First-principles data

a-SiCN:H with 39 at.% H (modeled as Si36N22C28H54), reaction Si-CH3 + HBr → Si-Br + CH4 of one molecule with one Si-CH3 bond, at one 1.87 Å bond picked for a low product, with the attacked Si bonded to 2 N and 2 C, and the leaving C to 3 H and 1 Si at angles of 110°, 111° and 113° to the bond, at the transition state by r²SCAN+rVV10 (remark: the glass is a bond-switching model) -> imaginary vibrational frequency with the remaining glass atoms frozen 561 cm^-1, Si–C distance for the scissile bond (attacked to departing atom) 2.10 Å, Si(attacked)–Br(molecule) distance 3.59 Å, d(Br_molecule–H_transferred) 1.83 Å, distance between the leaving C and the transferred H 1.29 Å
amorphous organosilicate dielectric (SiCOH) averaging 0.67 methyl groups per silicon atom (simulated as Si27C18O45H54), reaction Si-CH3 + HCl → Si-Cl + CH4 of one molecule with one Si-CH3 bond, at the top of the barrier for cleaving one typical 1.84 Å bond between the attacked Si center with 3 O and 1 C ligands and a leaving C connected to 3 H and 1 Si at 111, 111 and 111 degrees to that bond by r²SCAN+rVV10 (remark: the glass is a bond-switching model) -> imaginary vibrational frequency with the remaining glass atoms frozen 335 cm^-1, Si–C distance for the scissile bond (attacked to departing atom) 2.18 Å, Si(attacked)–Cl(molecule) distance 2.60 Å, d(Cl_molecule–H_transferred) 1.80 Å, distance between the leaving C and the transferred H 1.22 Å
hydrogenated amorphous silicon carbide (SiC:H) with 42% H (modelled as Si40C44H60), reaction Si-Si + NH3 → Si-NH2 + H-Si of one molecule with one Si-Si bond, at one 2.39 Å bond picked for a low product, with the attacked Si bonded to 1 H, 2 C and 1 Si, and the leaving Si to 2 C and 2 Si at angles of 95°, 115° and 130° to the bond, at the transition state by r²SCAN+rVV10 (remark: the glass is a bond-switching model; other bonds change too) -> imaginary vibrational frequency with the remaining glass atoms frozen 1372 cm^-1, distance between the attacked and leaving Si atoms 2.64 Å, Si(attacked)–N(molecule) distance 1.87 Å, d(N_molecule–H_transferred) 1.49 Å, distance between the leaving Si and the transferred H 1.96 Å
a-SiCN:H with 21 at.% H (modeled as Si46N32C26H28), reaction Si-C + HF → Si-F + H-C of one molecule with one Si-C bond, at one 1.88 Å bond picked as typical, with the attacked Si bonded to 4 C, and the leaving C to 1 H and 3 Si at angles of 92°, 113° and 137° to the bond, at the transition state by r²SCAN+rVV10 (remark: the glass is a bond-switching model; the highest of 2 saddles) -> imaginary vibrational frequency with the remaining glass atoms frozen 148 cm^-1, Si–C distance for the scissile bond (attacked to departing atom) 2.05 Å, Si(attacked)–F(molecule) distance 2.17 Å, d(F_molecule–H_transferred) 1.47 Å, distance between the leaving C and the transferred H 1.17 Å
SiO2 in non-crystalline form, reaction Si-O + H2O → Si-OH + H-O of one molecule with one Si-O bond, TS, one representative site with initial d(Si–O) = 1.62 Å and ∠Si–O–Si = 128°, attacked Si neighbors 4 O, leaving O neighbors 2 Si by r²SCAN+rVV10 (remark: a learned potential made the glass) -> imaginary vibrational frequency with the remaining glass atoms frozen 741 cm^-1, Si–O distance for the scissile bond (attacked to departing atom) 1.91 Å, Si(attacked)–O(molecule) distance 1.79 Å, d(O_molecule–H_transferred) 1.21 Å, distance between the leaving O and the transferred H 1.19 Å